Calculated properties

LC-ωPBE-D3(BJ)/SMD//B3LYP-D4 with no outer waters and a literature proton hydration energy predicts that the aqueous half-reaction [Cu(C2H3O2)2(H2O)3] + e⁻ ⇌ [Cu(C2H3O2)2]⁻ + 3 H2O (ligand, in any protonation state: acetate) (remark: the same calculation in ωB97M-V/SMD missed its lab check; the method's mean absolute error on like measurements is 0.44 V) has a standard half-cell reduction potential versus SHE of 0.51 V. B2GP-PLYP-D3(BJ)//ωB97X-D3(BJ) predicts that the fragmentation of gaseous B(NH2) into B⁻ and NH2 upon electron attachment (remark: not checked against measurements) has a thermodynamic threshold energy at 0 K of 5.28 eV. harmonic transition-state theory on r²SCAN+rVV10//rev-vdW-DF2 predicts that the reaction Ru(tmm)(CO)3* + O* → Ru(tmm)(CO)2* + CO2* on Ru(10-11) (tmm: trimethylenemethane) (remark: the same calculation in rev-vdW-DF2 missed its lab check on barriers; only an estimate, as no saddle converged) has a log10(kf/s⁻¹) at 200 °C, per site at unit coverages of -7.7, a log10(kf/s⁻¹) at 300 °C, per site at unit coverages of -4.0, a log10(kf/s⁻¹) at 400 °C, per site at unit coverages of -1.4 and a log10(k_rev/s⁻¹) at 300 °C, per site at unit coverages of -0.7. r²SCAN predicts that an O atom (bonded to 2 In and 2 Zn; to 3 In and 1 Zn without the defect; 3.75 Å from the defect) at interstitial H (charge +1; as a hydroxyl; nearest metals In at 2.3 Å, Zn at 2.5 Å, In at 2.6 Å, Zn at 3.0 Å and In at 3.1 Å) in amorphous In-Ga-Zn oxide (In:Ga:Zn = 2:1:3) (remark: not checked against measurements; a learned potential made the glass; without the cell's charged background, about 0.2 eV higher per unit of positive charge; with the core hole its sign may differ) has an initial-state chemical shift of the O 1s binding energy from its mean in the defect-free film of 0.15 eV and an initial-state O 1s core-level shift (CLS) from the same atom's binding energy in the pristine structure of 0.35 eV. BEEF-vdW on rescaled rev-vdW-DF2 geometries gives Mg in place of one Nb atom 4.1 Å below the Si-terminated NbSi2(10-12) surface (remark: the same calculation in rev-vdW-DF2 missed its lab check on pure metals) a substitution energy E_sub (Mg on the Nb site, elemental solid reference states) of 2.97 eV. r²SCAN predicts that a Zn atom (neighbours O at 1.87, 1.91 and 1.92 Å; nearest metal Ga at 2.84 Å; 2.53 Å from the defect) at an O vacancy holding one H (charge 0; as H on metal; the missing O was bonded to 2 Ga and 1 Zn; nearest metals Zn at 1.9 Å, Ga at 2.0 Å, Ga at 2.0 Å, Zn at 2.5 Å and Ga at 3.3 Å) in amorphous gallium zinc oxide with an atomic Ga:Zn ratio of 1:2 (remark: a learned potential made the glass; it may ionize in a larger cell; this form is never the stable one in HSE06) has a site-projected s spin magnetisation (PAW sphere) of 0.011 electrons, a np↑ − np↓ within the atomic PAW sphere of 0.028 electrons and a d-orbital spin population in the atom's PAW sphere of 0.015 electrons. harmonic transition-state theory on RPBE//rev-vdW-DF2 predicts that the reaction SiClI* → SiI* + Cl* on Si-terminated IrSi(011) (axes b < a < c) has a log10 of the rate constant of the forward reaction in s⁻¹ at 200 °C of 8.9, a log10 of the rate constant of the forward reaction in s⁻¹ at 300 °C of 9.5 and a log10 of the rate constant of the forward reaction in s⁻¹ at 400 °C of 10.0. transition-state theory on rev-vdW-DF2//r²SCAN+rVV10 gives the reaction MoO2Cl2 → MoO2Cl* + Cl* at a full inhibitor layer of methoxytrimethylsilane (bound by SiMe3(OMe) → SiC4H11O* + ½ H2; 2.6 per nm²), less one molecule per cell, on bare Mo(110) (1.54 nm² cell, gas at 10 Pa) (remark: not checked against measurements; the product can fall back, so it assumes a further step that takes 1 s; with estimated vibrations) a log10(r_net / s⁻¹) per site at 250 °C, competing reactions neglected of -0.3, a log10(r_net / s⁻¹) per site at 400 °C, competing reactions neglected of -0.2 and a log10(r_net / s⁻¹) per site at 550 °C, competing reactions neglected of -0.2.